With HSE06 on r²SCAN+rVV10 geometries, we obtain for an isolated slab with 3 metal-atom layers built from bulk P42/nmc HfO$_{2}$ in the (101) orientation (indexed with a = 3.6 Å, b = 3.6 Å, c = 5.2 Å, no adsorbates) (remark: not checked against measurements; it may have no barrier to the lower form; only metastable) a surface energy σ (mean of both faces) of 1.2 J/m², a total energy relative to the bulk m-phase (P21/c) of 708.2 meV per cation and a magnitude of the vacuum-level offset between the two faces of 0.00 eV. Calculations on the band of the Si-O stretch of OH bonded to Hf and Si (one mode per cell) at the reacting site before the step O-HfCl3* + H → O-HfCl2* + HCl (earlier: HfCl4 binds at O-H and loses Cl as HCl) on α-cristobalite SiO$_{2}$(101) slab bearing 4.9 single silanols (≡Si-OH) per square nanometer of surface (in-plane cell area of 1.6 nm²) with r²SCAN+rVV10 (remark: such values missed their lab check in r2SCAN+rVV10; less sure, as it couples to atoms that were held) yield a ν̃_harm of 829 cm^-1 and a harmonic wavenumber with deuterium substituted for hydrogen of 808 cm^-1. With B3LYP-D4/C-PCM, we obtain for H$_{3}$PO$_{4}$-mediated Si–O bond scission in the SiO$_{2}$ model cluster SiF$_{3}$-OSi(OH)$_{3}$ in water (A-type (associative) path, +1 explicit H2O, 1 M etchant) (remark: this method missed its lab check) a G(top) − G(bottom) at 25 °C for the two points that set the ωB97M-V barrier of 43.4 kJ mol⁻¹. With r²SCAN with half a core hole, we obtain for an O atom (of a hydroxyl; neighbours Ga at 1.89 Å (which has 4 O), In at 2.16 Å (5 O), In at 2.61 Å (6 O); H at 1.040 Å; 1.04 Å from the defect) at interstitial H (charge +1; as a hydroxyl; nearest metals Ga at 2.4 Å, Ga at 2.7 Å, In at 2.8 Å, In at 2.8 Å and In at 2.8 Å) in amorphous In-Ga oxide (In:Ga = 1:1) (1 eV broadening, energy scale calibrated to ZnO's measured peak) (remark: not checked against measurements; a learned potential made the glass) a cross section at the 1st of 2 maxima in the O K-edge NEXAFS spectrum of 0.78 Mb and an O K-edge absorption cross section at the 2nd of 2 peaks of 1.32 Mb. Calculations on P on Au's site at the intrinsic stacking fault on (111) in Au (gold) (space group Fm$\bar{3}$m) with r²SCAN (VASP) (remark: not checked against measurements; a lower structure may be missing) yield an E$_{seg}$ at the site nearest the fault plane, negative for binding of -0.069 eV. With r²SCAN+rVV10 on rescaled r²SCAN geometries, we obtain for S trapped at a vacancy of Ni in Ni2Si (space group Pnma) (the lowest of the inequivalent Ni sites, S next to 8 Ni, one Si atom moved from its own site to a site of Ni) (remark: not checked against measurements; the small cell strains the interstitial, raising its energy; includes the vacancy's move to another kind of site) a ZPE-uncorrected E$_{bind}$(S_i–vacancy) with attraction taken as positive of 2.52 eV and a S–vacancy binding energy (relative to interstitial S, positive for attraction, with r2SCAN ZPE correction) of 2.53 eV. Calculations on the band of the Ga-O stretch of OH bonded to Ga (mixed with the rock of CH3 bonded to Ga; the higher in wavenumber of 2 such; one mode per cell) at the reacting site before the step O-GaMe2* + H2O → O-GaMe(OH)* + CH4 (earlier: GaMe3 binds at O-H and loses Me as CH4) on OH-terminated amorphous InGaZnO$_{4}$ (6.9 OH nm⁻²) (in-plane cell area of 1.2 nm²) with DFT (PBEsol) (remark: not checked against measurements; one small patch, and a learned potential made the glass; noisy force constants) yield an out-of-plane IR intensity per cell of 15 km/mol. With RPBE//rev-vdW-DF2, we obtain for the reaction Ru(Cp)* → Ru* + (Cp)* on Al-terminated RuAl(100) precovered with 7.4 Al per nm² (in-plane cell area 1.07 nm²) (remark: this method puts whole depositions too far uphill) a Δ$_{r}$E for separately adsorbed species of 2.00 eV. With rev-vdW-DF2, we obtain for the band of the bend of OH bonded to three Al (the lower in wavenumber of 2 such; 4 modes per cell) at the reacting site before the step O-H* + HfCl4 → O-HfCl3* + HCl on hydroxylated α-Al$_{2}$O$_{3}$(1$\bar{1}$02) (4.1 terminal OH/nm², 4.1 bridging OH/nm²) (in-plane cell area of 1.2 nm²) (remark: not checked against measurements) an out-of-plane IR intensity per cell of 36 km/mol. Calculations on the reaction O-H* + InMe3 → O-InMe2* + CH4 (first ligand exchange) on Si(111), with one OH on each top Si atom (in-plane supercell area of 1.15 nm²) with HSE06-D3(BJ)//r²SCAN+rVV10 with a ωB97M-V cluster correction (remark: not checked against measurements) yield a ΔE$_{ads}$ of the pre-reaction complex (negative when bound) of -0.85 eV, a reaction energy from separated reactants to separated products of -1.59 eV, a pre-desorption reaction energy E$_{rxn}$ (vs. separated reactants) of -1.76 eV and an energy cost of releasing the product molecule from the surface into the gas phase of 0.18 eV. With HSE06 at r²SCAN's lattice, we obtain for a vacancy–Si defect pair (V$_{P}$–Si$_{In}$) in InP (indium phosphide) (charge 0, Cs symmetry, local vibrational mode: the 2nd highest of 6) a harmonic frequency calculated in the 64-atom host supercell with one k-point of 376 cm^-1. Calculations on the band of the antisymmetric N-H stretch of weakly hydrogen-bonded NH2 bonded to Si (one mode per cell) at the reacting site after the step N-H* + Hf(NMe2)4 → N-Hf(NMe2)3* + HNMe2 on β-Si$_{3}$N$_{4}$(10$\bar{1}$0) with NH$_{2}$ and NH coverages of 4.5 and 4.5 nm⁻² (in-plane cell area of 1.3 nm²) with DFT (PBEsol) (remark: not checked against measurements; the product may have lower forms; rough, from few k-points) yield a per-cell infrared absorption intensity summed over x and y in the surface plane of 160 km/mol.